First-principles data

[r²SCAN] MgZn3O4 (space group P3m1, no. 156), uniaxial strain ∥ [0001]: +2.25%: V/N = 12.0 Å³/atom
[r²SCAN] Ir (space group R-3m, no. 166): bulk modulus = 376 GPa; vs expt.: Ir (fcc, Fm-3m): bulk modulus = 355 GPa